DFT results

sapphire (aluminum(III) oxide), oxygen divacancy, charge-state-specific ground-state geometry
functional: HSE06 hybrid DFT
remark: not checked against measurements
lowest principal elastic dipole moment at charge 0 (positive sign: defect expands the lattice): -6.7 eV
intermediate principal elastic dipole component, charge 0 (sign convention: positive = expansive): -2.5 eV
maximum eigenvalue of the elastic dipole tensor Pij for q = 0 (positive = expansive): -0.8 eV

diamond cubic Si [Fd-3m], Pb on Si's site, neutral
functional: r²SCAN + T-matrix
remark: not checked against measurements
frequency of resonant phonon scattering: 2.0 THz

Pd substituting for Mo in free-standing monolayer 2H-MoTe2
functional: r²SCAN+rVV10
remark: such values missed their lab check
transition level ε(+2/+1) measured from the VBM: -0.44 eV
transition level ε(+2/+1) measured down from the CBM: 1.62 eV
(+2/+1) charge transition level relative to the vacuum level: -5.52 eV
transition level ε(+1/0) measured from the VBM: 0.25 eV
transition level ε(+1/0) measured down from the CBM: 0.93 eV
(+1/0) charge transition level relative to the vacuum level: -4.83 eV

amorphous In-Ga-Zn-O (In:Ga:Zn = 3:2:1), In atom (bonded to 5 O; 2.62 Å from the defect) at an O vacancy (charge 0; the missing O was bonded to 3 In and 1 Ga; nearest metals In at 1.4 Å, Ga at 2.1 Å, In at 2.3 Å, In at 2.6 Å and Zn at 3.3 Å)
functional: LAK on r²SCAN geometries
remark: such values missed their lab check, which had only other elements; a learned potential made the glass; it may ionize in a larger cell
¹¹⁵In C_Q: 197 MHz

α-quartz SiO2(0001) with 9.7 geminal silanols per nm², etch step (*O)Si(OH)3 + H3PO4(g) → *OH + Si(OH)3(OPO(OH)2)(g) (H3PO4 breaking the last Si-O back bond; once the site has reacted with 1 H2O), 1.44 nm² cell
functional: r²SCAN+rVV10
highest occupied eigenvalue of the reacted slab, referenced to the vacuum level, with no gas-phase products present: -8.13 eV
lowest unoccupied energy level of the slab relative to vacuum after the reaction step and removal of any gaseous product: -1.90 eV
change in outward dipole moment per cell after the reaction step and removal of any gaseous product, relative to the surface before the step: -0.20 e Å

cubic TiN (titanium(III) nitride) [Fm-3m, no. 225], randomly placed H atoms on N sites, defect-to-lattice-site ratio 2.9:100, corresponding to 6% of the nitrogen positions
functional: DFT (PBEsol)
typical nearest-neighbour H–H separation: 4.44 Å
typical distance d(H–N) to the closest N atom: 2.96 Å
typical distance d(H–Ti) to the closest Ti atom: 2.15 Å
typical nearest-neighbour N–N separation: 2.96 Å
typical distance d(N–Ti) to the closest Ti atom: 2.09 Å
typical nearest-neighbour Ti–Ti separation: 2.92 Å

sinoite (disilicon dinitride oxide), complex formed by a vacancy on the Si sublattice and F replacing O, charge -2, spin 1/2, about C1 symmetry, nucleus: O with 2 Si at 1.61 to 1.63 Å, 2.78 Å from the atom with the most spin
functional: r²SCAN on HSE06 geometries
remark: in a test radical the isotropic part was over 25% off the all-electron value
isotropic hyperfine parameter a for ¹⁷O: 3.61 MHz
¹⁷O anisotropic HFCC A_aniso (A∥ = A_iso + 2A_aniso): 0.19 MHz

RP-type layered perovskite Ca2ZrO4, (001) film under -2% biaxial strain, Pbca
functional: r²SCAN+rVV10
remark: not checked against measurements
effective coordination number of Zr: 6
maximum Zr displacement from the ideal position: 0.00 Å
maximum O displacement from the ideal position: 0.62 Å

bixbyite In2O3 [Ia-3], N on O's site, charge -1
functional: r2SCAN meta-GGA
mean Bader charge on 3 In atoms at 2.1 Å from the defect centre: 1.85 e
In Bader charge (one atom, 2.2 Å from the defect center): 1.86 e
mean Bader charge on 4 O atoms at 2.9 Å from the defect centre: -1.29 e
O Bader charge (one atom, 3.0 Å from the defect center): -1.29 e
mean Bader charge on 2 O atoms at 3.3 Å from the defect centre: -1.29 e
mean Bader charge on 2 O atoms at 3.4 Å from the defect centre: -1.29 e

Al at the coincidence-site interface formed by joining Mo(110) to Ru(0001), areal solute density 1/1.05 nm⁻², commensurate 15:16 surface cells, θ = 24.7°, ε(Ru) = 3%, 0.9%
functional: r2SCAN meta-GGA
remark: not checked against measurements; an idealized interface, with no sites tried inside the Ru
E_seg^FS (solute on the Ru fracture surface vs. substitutional in bulk Mo, negative if bound): -0.10 eV

pristine Ru(0001), reaction SiH(NMe2)3 → Si(NMe2)3* + H* (SiH(NMe2)3 = tris(dimethylamino)silane) at a full inhibitor layer of aniline (bound by aniline → C6H6N* + ½ H2; 1.9 per nm²), lateral cell area 1.57 nm², under 10 Pa of gas
functional: transition-state theory on rev-vdW-DF2//r²SCAN+rVV10
remark: not checked against measurements; from a constrained structure, not a true saddle; with estimated vibrations
Arrhenius activation energy Ea with the adsorbed state as initial state, T = 250 °C: 0.30 eV
lg(k/s⁻¹) for the reaction starting from the adsorbed state, 250 °C: 7.5
log10 of the backward rate constant (s⁻¹) at 250 °C: 9.3
decadic logarithm of the reaction probability per incident molecule at 250 °C: -4.3

the gas-phase dissociative ionization e⁻ + InH2(OEt) → InH(OEt)⁺ + H + 2 e⁻
functional: ωB97M-V//ωB97X-D3(BJ)
remark: not checked against measurements
thermochemical reaction threshold ΔE(0 K): 9.75 eV